Simulation summary

NiCo2V3Si3 [P3m1] by DFT (PBEsol) (remark: doubtful: it includes the strain energy of another functional's geometry) => ΔEf -0.31 eV per atom
Sr2AgAuP2 [P-6m2] by optB88-vdW (remark: doubtful: it includes the strain energy of another functional's geometry) => ΔEf -0.94 eV per atom
BiIn2Pt8 [P4/mmm] by rev-vdW-DF2 (remark: doubtful: it includes the strain energy of another functional's geometry) => ΔEf -0.21 eV per atom
Sn2GeSi [Cm] by DFT-LDA (remark: doubtful: it includes the strain energy of another functional's geometry) => ΔEf 0.12 eV per atom
NbCrSi [P-62m] by r2SCAN+rVV10 (remark: doubtful: it includes the strain energy of another functional's geometry) => ΔEf -0.46 eV per atom
AlGa5Sb6 [P31m] by DFT (PBE) (remark: doubtful: it includes the strain energy of another functional's geometry) => ΔEf -0.15 eV per atom
CdI2-type IrTe2 by optB88-vdW (remark: doubtful: it includes the strain energy of another functional's geometry) => ΔEf -0.17 eV per atom
Zr3O [R32] by DFT-LDA (remark: doubtful: it includes the strain energy of another functional's geometry) => ΔEf -1.62 eV per atom
AgSbF2Br2 [Pmn21] by PBE+D3(BJ) => ΔEf -1.30 eV per atom
Ba3HfTi2O9 [P4/mmm] by MACE-MPA-0 (machine-learned potential) => ΔEf -3.31 eV per atom
Pb3SO6 [Cmcm] by LAK (remark: doubtful: it includes the strain energy of another functional's geometry) => ΔEf -1.59 eV per atom [experimental value: Pb3SO6 (phase not stated): formation enthalpy = -344 kcal/mol (298 K)]
VCs2P2 [Ibam] by DFT (PBE) => ΔEf -0.51 eV per atom
Au3Mg [Pm-3m] by DFT-LDA => ΔEf -0.42 eV per atom
Ni9Pt2Co [P4/mmm] by DFT (PBE) => ΔEf -0.04 eV per atom
AuCs2F4 [I4/mmm] by DFT (PBEsol) => ΔEf -1.95 eV per atom
Co2FeWP2 [Pmc21] by vdW-DF (remark: doubtful: it includes the strain energy of another functional's geometry) => ΔEf -0.29 eV per atom